{"compound": "NaZnSO4F", "space_group": "C2/c", "system": "Cl substituting for O (site 2 of 2), 1 in 16", "method": "MS-PBEl", "remark": "doubtful: it includes the strain energy of another functional's geometry", "substitution energy [eV]": 2.80}
{"compound": "Zr4CSb2As(11-20) slab", "space_group": "P-3m1", "system": "9.0-Å-thick slab", "method": "r²SCAN", "mean distance to the nearest neighbour [Å]": 2.536, "distance between the film's outermost nuclei [Å]": 8.235, "shortest distance between two atoms [Å]": 2.190}
{"compound": "PtPd2Ni5Si4", "space_group": "Pm", "system": "As substituting for Si (next to 5 Ni, 2 Pd and 2 Pt), 1 in 8", "method": "MACE-MPA-0 (machine-learned potential)", "remark": "doubtful: it relaxed to a cell whose proportions differ from the given one's by over 8%", "substitution energy [eV]": 0.94}
{"compound": "HgZnTe2", "space_group": "P1", "system": "neutral Te vacancy (VTe) (site 2 of 6), 24 atoms per supercell, pure elements as reference", "method": "r2SCAN+D3(BJ)-ATM", "defect formation energy [eV]": 1.50}
{"compound": "Ag2Cd4Tl2S7Cl", "space_group": "Cm", "system": "far pair", "method": "GGA-PBEsol", "remark": "doubtful", "interaction energy of the pair (negative for attraction) [eV]": -0.166}
{"compound": "ScGa2AlO6", "space_group": "C2/c", "method": "HSE06", "volume [Å³ per atom]": 10.7}
{"compound": "Ba4HfZrO8", "space_group": "Cmmm", "method": "SCAN", "remark": "doubtful", "mean electron mass [electron masses]": 0.54}
{"compound": "BaPtIn3", "space_group": "P4/nmm", "system": "(100) surface, 7.2 Å film", "method": "HSE06", "density of states within about 0.2 eV of the Fermi level [states/eV per atom]": 0.549}
{"compound": "TaIr(110) slab", "space_group": "P4/mmm", "system": "10.1-Å-thick slab", "method": "r²SCAN", "mean distance to the nearest neighbour [Å]": 2.763, "distance between the film's outermost nuclei [Å]": 8.088, "shortest distance between two atoms [Å]": 2.720}
{"compound": "Na4CdAs2", "space_group": "R-3m", "system": "substitutional Sn on the As site (SnAs), 1/14 substitution", "method": "TASK", "net spin moment of the cell [μB]": 1, "largest spin moment on one atom [μB]": 0.298}
{"compound": "In3GaAl6As6Sb4", "space_group": "C2", "method": "HSE06", "volume [Å³ per atom]": 27.0}
{"compound": "Zr6PdBi2", "space_group": "P31m", "system": "substitutional Sn on the Bi site (SnBi), 1/6 substitution", "method": "r²SCAN", "density of states within about 0.4 eV of the Fermi level [states/eV per atom]": 0.720}